When C11H11FN2OS (space group P-1) is calculated with r2SCAN+rVV10, the effective hole mass along a direction 16 degrees from the crystallographic b axis is 14 m0 and the hole effective mass at 20° from the normal to the bc plane is 36 m0.
When Yb2Cu3(TeO3)4Cl4 (space group P-1) is calculated with r2SCAN+rVV10, the effective hole mass along a direction 3° from the a axis is 6.1 m0 and the hole effective mass mh* at 4° from the b* axis is 24 m0.